hafnium titanium silicide (HfTiSi) (F-43m, no. 216) was studied in PET-OMat-S (machine-learned potential), where its volume equals 20.7 Å³/atom.
PbFCl-type BaFCl was studied in HSE06, where its theoretical band gap equals 6.82 eV.
Within PET-OMat-S (machine-learned potential), titanium vanadium silicide (Ti3VSi8) (Amm2, no. 38) (-2.4% biaxial strain in (001), no Poisson relaxation) is found to have an energy relative to the unstrained cell of 20.59 meV/atom and a mean in-plane stress, positive in tension of -10.43 GPa.
Within r2SCAN+rVV10, TiReS2Se2 (P3m1) is found to have a density of states within about 0.2 eV of the Fermi level of 0.749 states/eV per atom.
Within SCAN, KScNb2O6 (P4/mmm) is found to have a theoretical band gap of 0.00 eV.
calcium copper oxide (CaCuO2) (P4/mmm, no. 123) ((100) biaxial strain, ε = -4.5%) was studied in PET-MAD-S 1.6 (machine-learned potential), where its volume equals 10.9 Å³/atom.
Within r²SCAN, intermetallic CuCo2Pd (P4mm, no. 99) is found to have a net magnetic moment of 0.98 μB/atom.
Within r²SCAN, Hf2GeNbO8 (Pmm2, no. 25) (remark: doubtful) is found to have a density of states within about 0.4 eV of the Fermi level of 0.201 states/eV per atom.
Within PBE+D3(BJ), HfSnCl8 (P2) (-3% uniaxial strain along [100]) is found to have a lattice constant a of 6.001 Å, a lattice constant b of 7.473 Å, a lattice constant c of 6.253 Å, a density of 3.579 g/cm³, a mean distance to the nearest neighbour of 2.385 Å and a shortest distance from Hf to its first shell of neighbours of 2.316 Å.
Within r2SCAN+D3(BJ), indium gallium nitride (InGa2N3) (I-4m2, no. 119) (remark: without LO-TO splitting) is found to have a highest zone-center phonon frequency of 670 cm-1.
Within SevenNet-l3i5 (machine-learned potential), titanium chromium nitride (Ti4CrN5) (I4/m, no. 87) is found to have a formation energy of -1.48 eV/atom.
vanadium oxide (V2O5) (I4/mmm, no. 139) was studied in r²SCAN, where its density of states within about 0.2 eV of the Fermi level equals 0.218 states/eV per atom.